DFT results

Within r2SCAN+rVV10 shifted to the HSE06 gap, hexagonal RbCdAs [P6<sub>3</sub>/mmc] is found to have a calculated absorption onset relative to the band gap of 0.01 eV, a direct absorption onset at α = 10 μm⁻¹ of 1.20 eV, an absorption coefficient at 589 nm from direct transitions of 12 per μm and an ideal solar conversion efficiency of a 0.5 micron thick PV cell without phonon-assisted absorption of 13.9 %. Within r²SCAN, tetragonal Sr<sub>2</sub>NiIr<sub>3</sub>Sb<sub>4</sub> [P-4m2] is found to have a ħω_p of 3.83 eV, a root mean square (RMS) electron velocity on the Fermi surface of 4.72 ×10⁵ m/s, a resistivity–mean free path product (ρλ) of 17.0 ×10⁻¹⁶ Ω m², a lowest Drude plasma frequency of 2.49 eV, a maximum plasma frequency of 4.34 eV and a ρλ product along the best axis of 12.8 ×10⁻¹⁶ Ω m². Within r2SCAN+U+rVV10, monoclinic RbCuMnCl<sub>5</sub> [C2/c] is found to have a magnetic moment at the Cu site of -0.53 μB and a magnetic moment at the Mn site of 4.37 μB. monoclinic Ni<sub>3</sub>Mo<sub>2</sub>O<sub>8</sub>(TeO<sub>3</sub>) [C2/m] was studied in r2SCAN+U, where its C<sub>46</sub> equals 3.0 GPa. tetragonal MgHfIrPt [I-4m2] was studied in r²SCAN, where its formation energy equals -0.96 eV/atom. HfFe2P2 [P-3m1] was studied in r²SCAN, where its bulk modulus B<sub>0</sub> equals 129 GPa. Within r2SCAN+rVV10, orthorhombic Rb<sub>5</sub>SbO<sub>4</sub>Cl<sub>2</sub> [Amm2] is found to have a formation energy of -1.87 eV/atom. Within r²SCAN, orthorhombic Mg<sub>4</sub>AuSn<sub>2</sub> [Cmmm] is found to have a formation energy of -0.22 eV/atom.